First-principles data

We ran DFT-r2SCAN on the (11-21) facet of WReSi2 (P-6m2) and found that its surface energy is 2.77 J/m². When Li5V3O8 (C2/m) is calculated with r²SCAN+U, the shear modulus is 78 GPa and the Young's modulus is 192 GPa.